{"formula": "α-quartz silicon dioxide", "sg": "P3221", "case": "Cu_Si defect, charge 0, spin 3/2, about C2 symmetry, nucleus: O with 2 Si at 1.61 to 1.62 Å, 4.23 Å from the atom with the most spin, mean of 2 alike", "xc": "HSE06", "¹⁷O isotropic hyperfine coupling constant [MHz]": -0.42, "uniaxial hyperfine constant b of the oxygen-17 nucleus (A∥ = a + 2b) [MHz]": -2.03, "¹⁷O quadrupole coupling constant [MHz]": -5.21, "electric field gradient asymmetry parameter": 0.38, "net spin within the atom's Voronoi cell [electrons]": 0.032, "p-projected spin magnetization within the atom's PAW sphere [electrons]": 0.029}
{"formula": "monoclinic hafnia", "case": "As_O defect, charge 0, spin 1/2, on the O site with 3 Hf at a mean 2.08 Å, about C1 symmetry, nucleus: O with 3 Hf at 2.07 to 2.21 Å, 2.59 Å from the atom with the most spin", "xc": "r2SCAN on HSE06 geometries", "remark": "this charge is never the stable one; in a test radical the isotropic part was over 25% off the all-electron value", "¹⁷O isotropic hyperfine coupling constant [MHz]": -20.3, "uniaxial hyperfine constant b of the oxygen-17 nucleus (A∥ = a + 2b) [MHz]": -7.83}
{"formula": "alpha-Al2O3", "sg": "R-3c", "case": "Si on Al's site, charge 0, spin 1/2, about C3 symmetry, nucleus: O with 1 Si at 1.73 Å and 3 Al at 1.88 to 2.10 Å, 1.73 Å from the atom with the most spin, mean of 3 alike", "xc": "r2SCAN on HSE06 geometries", "remark": "this charge is never the stable one; in a test radical the isotropic part was over 25% off the all-electron value", "¹⁷O isotropic hyperfine coupling constant [MHz]": -93.9, "uniaxial hyperfine constant b of the oxygen-17 nucleus (A∥ = a + 2b) [MHz]": -7.29}
{"formula": "InGaZnO4", "sg": "P2/m", "case": "Ga on Zn's site next to Zn on Ga's site, Ga and Zn ordered in rows, charge +1, spin 1/2, about C1 symmetry, nucleus: O with 3 Zn at 1.96 to 2.01 Å and 1 Ga at 2.01 Å, 2.59 Å from the atom with the most spin", "xc": "PBEsol on HSE06 geometries", "¹⁷O isotropic hyperfine coupling constant [MHz]": -5.00, "uniaxial hyperfine constant b of the oxygen-17 nucleus (A∥ = a + 2b) [MHz]": -16.6, "¹⁷O quadrupole coupling constant [MHz]": -2.44, "net spin within the atom's Voronoi cell [electrons]": 0.101}